Computed values

Q: What does DFT (r2SCAN) give for the (01-11) surface of α-quartz GeO2 in P3121 (ending in O over GeO)?
A: The O surface-atom displacement along the outward normal, referenced to the slab center is -0.11 angstrom.

Q: What does r²SCAN+rVV10 give for the (110) surface plane of rock-salt YTe (a half layer of YTe termination above YTe)?
A: The Y surface-atom displacement along the outward normal, referenced to the slab center is -0.45 angstrom and the Te surface-atom displacement along the outward normal, referenced to the slab center is 0.15 angstrom.

Task: estimate the DFT (r2SCAN) result for the (111) surface plane of MnRh in Pm-3m, no. 221 (a half layer of Rh termination above Mn).
Answer: Rh surface-atom displacement along the outward normal, referenced to the slab center -0.32 angstrom

Task: estimate the DFT (r2SCAN) result for the (110) surface of LiGaSiO4 in Pna21 (ending in Li over O and LiO).
Answer: Li surface-atom displacement along the outward normal, referenced to the slab center -0.06 angstrom

Q: What does DFT (r2SCAN) give for the (10-10) surface plane of La3AgGeS7 in P63, no. 173 (a half layer of Ag termination above S)?
A: The Ag surface-atom displacement along the outward normal, referenced to the slab center is -0.16 angstrom.

Q: What does r²SCAN+rVV10 give for the (110) surface plane of stannite Cu2CdSiTe4 in I-42m, no. 121 (a half layer of Cu termination above Te)?
A: The Cu surface-atom displacement along the outward normal, referenced to the slab center is -0.71 angstrom.

Task: estimate the DFT (r2SCAN) result for the (10-14) surface plane of Tl2Zr3OF12 in R-3m, no. 166 (a half layer of F termination above a half layer of F and F).
Answer: F surface-atom displacement along the outward normal, referenced to the slab center 0.04 angstrom

Q: What does r²SCAN+rVV10 give for the (010) surface plane of Ba2BiInSe5 in Cmc21, no. 36 (Se termination above Se)?
A: The Se surface-atom displacement along the outward normal, referenced to the slab center is -0.05 angstrom.